Simulation summary

ordered Mg₁.₈₇₅Zn₀.₁₂₅WO₅ [Cm, no. 8] | r2SCANh | heat of formation: -2.60 eV per atom
SrY2O4 [Pnma], (302) surface | DFT (r2SCAN) | surface formation energy: 1.20 J/m²